formula & case & theory & remark & result \\
\hline
clean Pt(111) surface & surface Pt atom (bonded to 9 Pt, and to Zn of the adsorbate; level with the adsorbate-free surface's top heavy atom; one of 3 alike) beside the adsorbed product of the step ZnEt* → Zn* + Et* (earlier: ZnEt2 dissociates at its bond to Et), adsorbate coverage of 0.94 per nm² & r²SCAN on r²SCAN+rVV10 geometries & the program warned about the relaxation's electronic state; the product may have lower forms & Q$_{Bader}$ of Pt (ground state) -0.18 e; q$_{Bader}$(Pt) with the core hole (hole charge included) -0.10 e; range (max − min) of Pt 4f7/2 shifts over like atoms in the initial-state approximation 0.06 eV \\
Al1 N1 & carbon–magnesium defect pair (C$_\text{N}$–Mg$_\text{Al}$), charge +1, spin 1/2, about C1 symmetry, nucleus: Al with 3 N at 1.86 to 1.88 Å and 1 C at 1.93 Å, 1.93 Å from the atom with the most spin & DD-PBE0 on HSE06 geometries & this charge is never the stable one; the isotropic part lacks core polarization & isotropic hyperfine parameter a for ²⁷Al -24.9 MHz; b(²⁷Al) = (A$_{∥}$ − A$_{iso}$)/2 -0.46 MHz \\
O on As's site near the interface of Al2O3 on As-terminated In0.5Ga0.5As(001) & 7.3 Å into the In0.5Ga0.5As from interface 1, the upper As-terminated (001) face of In0.5Ga0.5As against Al2O3, at a site bonded to 2 Ga + 2 In & r²SCAN & one site in one model; the same calculation in HSE06 missed its lab check & Hubbard U of the defect level, U_eff, with q = 0 as the middle charge state -0.36 eV \\
amorphous In-Ga oxide (In:Ga = 2:1) & In atom (bonded to 6 O; 2.83 Å from the defect) at an O vacancy holding two H (charge +2; as one H on metal and a hydroxyl; the missing O was bonded to 1 In and 2 Ga; nearest metals Ga at 1.8 Å, Ga at 2.0 Å, In at 2.6 Å, In at 3.3 Å and In at 3.3 Å) & r²SCAN & not checked against measurements; a learned potential made the glass; includes a lasting rearrangement of the glass; without the cell's charged background, about 0.2 eV higher per unit of positive charge; with the core hole its sign may differ & initial-state In 1s core-level shift (CLS) from the mean In binding energy in the defect-free film 0.43 eV; ΔE$_{B}$(In 1s, initial state) with respect to the same site in the defect-free cell 0.15 eV \\
amorphous multicomponent oxide with In, Ga and Zn cations in a mole ratio of 10:1:1 & O atom (bonded to 3 In; 3.02 Å from the defect) at an O vacancy holding one H (charge -1; as H on metal; the missing O was bonded to 3 In and 1 Ga; nearest metals In at 1.8 Å, Ga at 1.9 Å, In at 2.4 Å, In at 2.8 Å and In at 3.4 Å) & LAK on r²SCAN geometries & such values missed their lab check; a learned potential made the glass; it may ionize in a larger cell; metals trap two of the electrons, and in HSE06 such forms are almost never as stable as charge +1 & ¹⁷O quadrupolar coupling constant C_Q 5.39 MHz \\
m-ZrO$_{2}$ & carbon–strontium defect pair (C$_\text{O}$–Sr$_\text{Zr}$), charge -1, spin 1/2, on the O site with 3 Zr at a mean 2.09 Å, about C1 symmetry, nucleus: O with 4 Zr at 2.13 to 2.27 Å, 2.71 Å from the atom with the most spin & HSE & - & l = 1 component of the spin population in the atom's PAW sphere 0.008 electrons \\
clean Mo(110) surface & surface Mo atom (bonded to 10 Mo, and to Mg of the adsorbate; 0.1 Å below the adsorbate-free surface's top heavy atom) beside intact adsorbed MgCp2, adsorbate coverage of 0.89 per nm² & r²SCAN+rVV10 & partly dissociated, with a bond stretched by over 18% & lower end of the Mo–Mo bond-length range 2.58 Å; longest Mo–Mo bond 3.25 Å; Mo(surface)-Mg(adsorbate) bond distance 2.67 Å \\
gas-phase reaction of Pt(CH$_{3}$)$_{2}$(cod) and SiH$_{2}$Cl$_{2}$ yielding PtH(CH$_{3}$)(cod) and SiHCl$_{2}$CH$_{3}$ & cod: 1,5-cyclooctadiene & PW6B95-D3(BJ)//ωB97X-D3(BJ) & not checked against measurements & ΔH$_{rxn}$ at 298 K -53.5 kJ mol⁻¹ \\